DFT results

At the DFT (PBE) level, a neutral Sc vacancy (site 2 of 2) in Sc3AlN4 (C2/m) (32-atom cell, from the pure elements) shows a formation energy of 8.57 eV.
At the DFT (r2SCAN) level, neutral He at an interstitial site in 3C-CSi (F-43m) (54-atom supercell, Si-rich conditions) shows a formation energy of 3.08 eV.
According to DFT (PBE), a neutral H interstitial in MgRuN2 (R3m) (28-atom cell, from the pure elements) has a formation energy of -0.46 eV.
At the MACE-MPA-0 (machine-learned potential) level, a neutral Ta monovacancy in tantalum niobium nitride TaNb2N3 (P-6m2) (24-atom cell, μ_i = μ_i(pure element)) shows a formation energy of 2.44 eV.